Computed values

With rev-vdW-DF2, we obtain for F substituting for one Mo atom at a depth of 1.2 Å in Si-terminated hexagonal MoSi2(10-11) (off-site relaxation of F) (remark: metastable, as the impurity lies lower away from the site) a height of F above the clean surface's top atoms of 0.31 Å, a displacement of F from the lattice site of 2.13 Å, a distance from F to the nearest Si of 1.68 Å, a Bader charge of F of -0.88 e and a largest displacement of a host atom of 0.89 Å.
With rev-vdW-DF2, we obtain for an adsorbed F atom on the Cu(111) surface (fluorine overlayer of 9.9 atoms/nm² (5 per cell), most loosely bound atom at its most stable binding site, others left adsorbed) a height of F above the clean surface's top atoms of 1.43 Å, a distance from F to the nearest Cu of 2.00 Å, a distance from F to the nearest other F of the layer of 2.72 Å and a Bader charge of F of -0.63 e.